Calculated properties

| Compound | Symmetry | Method | Maximum distance from Sn to its first-shell neighbors [Å] |
|---|---|---|---|
| Ag7Au2Sn3 | #38 | r2SCAN meta-GGA | 3.101 |